[r2SCAN on HSE06 geometries] wurtzite zinc oxide (space group P6₃mc), manganese on the zinc site (Mn_Zn), charge 0, spin 5/2, about C3v symmetry, nucleus: O with 4 Zn at 1.97 to 1.98 Å, 4.97 Å from the atom with the most spin, mean of 9 alike (remark: in a test radical the isotropic part was over 25% off the all-electron value): isotropic ¹⁷O HFCC = -0.70 MHz, axial component of the ¹⁷O hyperfine tensor, (A∥ − A_iso)/2 = -0.11 MHz
[DD-PBE0 on HSE06 geometries] α-alumina (space group R-3c), molybdenum on the aluminum site (Mo_Al), charge +2, spin 1/2, about C1 symmetry, nucleus: O with 3 Al at 1.89 to 2.07 Å and 1 Mo at 2.02 Å, 2.02 Å from the atom with the most spin: isotropic ¹⁷O HFCC = -4.02 MHz, axial component of the ¹⁷O hyperfine tensor, (A∥ − A_iso)/2 = -6.25 MHz, ¹⁷O nuclear quadrupole coupling e²Qq/h = 3.13 MHz, N↑ − N↓ in the atom's Voronoi cell = 0.040 electrons
[HSE06] monoclinic hafnium oxide, niobium-vacancy pair (Nb_Hf–V_O), charge -2, spin 1/2, on the O site with 4 Hf at a mean 2.20 Å, about C1 symmetry, nucleus: O with 2 Hf at 2.01 to 2.02 Å and 1 Nb at 2.08 Å, 2.08 Å from the atom with the most spin: isotropic ¹⁷O HFCC = -2.18 MHz, axial component of the ¹⁷O hyperfine tensor, (A∥ − A_iso)/2 = -5.51 MHz, N↑ − N↓ in the atom's Voronoi cell = 0.045 electrons, p-orbital spin population in the atom's PAW sphere = 0.015 electrons
[PBEsol on HSE06 geometries] α-quartz silica, lead on the silicon site (Pb_Si), charge -1, spin 1/2, about C1 symmetry, nucleus: O with 2 Si at 1.59 to 1.60 Å, 4.52 Å from the atom with the most spin: isotropic ¹⁷O HFCC = -10.1 MHz, axial component of the ¹⁷O hyperfine tensor, (A∥ − A_iso)/2 = -1.82 MHz, ¹⁷O nuclear quadrupole coupling e²Qq/h = -4.89 MHz, N↑ − N↓ in the atom's Voronoi cell = 0.012 electrons
[r2SCAN on HSE06 geometries] bixbyite yttrium oxide, hydrogen-hydrogen pair (Hᵢ–Hᵢ), charge +1, spin 1/2, about C1 symmetry, nucleus: O with 4 Y at 2.26 to 2.33 Å and 1 H at 2.33 Å, 2.33 Å from the atom with the most spin (remark: this charge is never the stable one; in a test radical the isotropic part was over 25% off the all-electron value): isotropic ¹⁷O HFCC = -28.9 MHz, axial component of the ¹⁷O hyperfine tensor, (A∥ − A_iso)/2 = -17.4 MHz
[DD-PBE0 on HSE06 geometries] zircon (ZrSiO₄), fluorine-fluorine pair (F_O–F_O), charge +1, spin 1/2, about C2 symmetry, nucleus: O with 1 Si at 1.63 Å and 2 Zr at 2.16 to 2.24 Å, 2.24 Å from the atom with the most spin, mean of 2 alike (remark: this charge is never the stable one): isotropic ¹⁷O HFCC = 1.39 MHz, axial component of the ¹⁷O hyperfine tensor, (A∥ − A_iso)/2 = -0.69 MHz, ¹⁷O nuclear quadrupole coupling e²Qq/h = -3.09 MHz, N↑ − N↓ in the atom's Voronoi cell = 0.009 electrons
[PBEsol on HSE06 geometries] rock-salt magnesium oxide, aluminum-nitrogen pair (Al_Mg–N_O), charge +1, spin 1/2, about C2v symmetry, nucleus: O with 6 Mg at 2.09 to 2.11 Å, 3.06 Å from the atom with the most spin, mean of 4 alike: isotropic ¹⁷O HFCC = 0.15 MHz, axial component of the ¹⁷O hyperfine tensor, (A∥ − A_iso)/2 = -1.79 MHz, ¹⁷O nuclear quadrupole coupling e²Qq/h = 0.14 MHz, N↑ − N↓ in the atom's Voronoi cell = 0.009 electrons
[r2SCAN on HSE06 geometries] ordered Hf₀.₅Zr₀.₅O₂ (space group Pc), fluorine-gallium pair (F_O–Ga_Hf), polar orthorhombic phase, Hf and Zr in alternate (001) planes, charge +1, spin 1/2, on the O site with 2 Hf and 1 Zr at a mean 2.11 Å, about C1 symmetry, nucleus: O with 2 Hf at 2.01 to 2.21 Å and 1 Zr at 2.16 Å, 2.68 Å from the atom with the most spin (remark: a lower, rearranged state exists; in a test radical the isotropic part was over 25% off the all-electron value): isotropic ¹⁷O HFCC = -10.8 MHz, axial component of the ¹⁷O hyperfine tensor, (A∥ − A_iso)/2 = -11.3 MHz
[r2SCAN on HSE06 geometries] A-lanthanum oxide, yttrium-hydrogen pair (Y_La–Hᵢ), charge 0, spin 1/2, about Cs symmetry, nucleus: O with 1 Y at 2.24 Å, 3 La at 2.38 to 2.46 Å and 1 H at 2.56 Å, 2.56 Å from the atom with the most spin (remark: this charge is never the stable one; in a test radical the isotropic part was over 25% off the all-electron value): isotropic ¹⁷O HFCC = -10.2 MHz, axial component of the ¹⁷O hyperfine tensor, (A∥ − A_iso)/2 = -7.03 MHz
[HSE06] β-gallium oxide (space group C2/m), zinc-zirconium pair (Zn_Ga–Zr_Ga), charge +1, spin 1/2, on the Ga site with 4 O at a mean 1.84 Å and the Ga site with 6 O at a mean 2.00 Å, about C1 symmetry, nucleus: O with 2 Ga at 1.90 to 2.02 Å and 1 Zn at 1.98 Å, with the most spin: isotropic ¹⁷O HFCC = -72.4 MHz, axial component of the ¹⁷O hyperfine tensor, (A∥ − A_iso)/2 = -109 MHz, ¹⁷O nuclear quadrupole coupling e²Qq/h = -9.28 MHz, η_EFG = 0.34, N↑ − N↓ in the atom's Voronoi cell = 0.694 electrons, spin-up minus spin-down s occupation in the atom's PAW sphere = 0.014 electrons
[r2SCAN on HSE06 geometries] zircon-type hafnium silicate, phosphorus-titanium pair (P_Si–Ti_Hf), charge -2, spin 1/2, about C1 symmetry, nucleus: O with 1 P at 1.56 Å and 1 Hf at 2.07 Å, 2.75 Å from the atom with the most spin (remark: in a test radical the isotropic part was over 25% off the all-electron value): isotropic ¹⁷O HFCC = -13.4 MHz, axial component of the ¹⁷O hyperfine tensor, (A∥ − A_iso)/2 = -2.50 MHz
[HSE06] rutile GeO2 (space group P42/mnm), Ir on Ge's site, charge 0, spin 1/2, about D2h symmetry, nucleus: O with 3 Ge at 1.88 to 1.91 Å, 3.93 Å from the atom with the most spin, mean of 8 alike: isotropic ¹⁷O HFCC = -0.81 MHz, axial component of the ¹⁷O hyperfine tensor, (A∥ − A_iso)/2 = -0.48 MHz, ¹⁷O nuclear quadrupole coupling e²Qq/h = 8.00 MHz, η_EFG = 0.09, N↑ − N↓ in the atom's Voronoi cell = 0.002 electrons, p-orbital spin population in the atom's PAW sphere = 0.001 electrons
[PBEsol on HSE06 geometries] monoclinic zirconia, scandium on the zirconium site (Sc_Zr), charge +1, spin 1, about C1 symmetry, nucleus: O with 3 Zr at 2.06 to 2.14 Å, 2.73 Å from the atom with the most spin (remark: a lower, rearranged state exists): isotropic ¹⁷O HFCC = -1.66 MHz, axial component of the ¹⁷O hyperfine tensor, (A∥ − A_iso)/2 = -4.95 MHz, ¹⁷O nuclear quadrupole coupling e²Qq/h = 0.93 MHz, N↑ − N↓ in the atom's Voronoi cell = 0.064 electrons
[r2SCAN on HSE06 geometries] anatase titanium dioxide, yttrium-yttrium pair (Y_Ti–Y_Ti), charge -1, spin 1/2, about C1 symmetry, nucleus: O with 3 Ti at 1.91 to 1.99 Å, 2.6 Å from the atom with the most spin (remark: in a test radical the isotropic part was over 25% off the all-electron value): isotropic ¹⁷O HFCC = -15.6 MHz, axial component of the ¹⁷O hyperfine tensor, (A∥ − A_iso)/2 = -9.68 MHz
[PBEsol on HSE06 geometries] InGaZnO₄ (IGZO) (space group P2/m), lithium-lithium pair (Li_Zn–Li_Zn), Ga and Zn ordered in rows, charge -1, spin 1/2, about Cs symmetry, nucleus: O with 1 Li at 1.95 Å and 3 In at 2.12 to 2.14 Å, 2.87 Å from the atom with the most spin, mean of 2 alike: isotropic ¹⁷O HFCC = -2.95 MHz, axial component of the ¹⁷O hyperfine tensor, (A∥ − A_iso)/2 = -7.17 MHz, ¹⁷O nuclear quadrupole coupling e²Qq/h = 2.53 MHz, N↑ − N↓ in the atom's Voronoi cell = 0.044 electrons
[HSE06] tetragonal SrTiO3 (space group I4/mcm), vanadium (V, which isn't a vacancy) on Ti's site, charge -1, spin 1, about C1 symmetry, nucleus: O with 1 Ti at 1.85 Å, 1 V at 2.02 Å and 3 Sr at 2.64 to 2.76 Å, 2.02 Å from the atom with the most spin (remark: some of the distortion may be the host's own): isotropic ¹⁷O HFCC = 3.95 MHz, axial component of the ¹⁷O hyperfine tensor, (A∥ − A_iso)/2 = 0.53 MHz, ¹⁷O nuclear quadrupole coupling e²Qq/h = -1.05 MHz, η_EFG = 0.12, N↑ − N↓ in the atom's Voronoi cell = 0.028 electrons, spin-up minus spin-down s occupation in the atom's PAW sphere = -0.001 electrons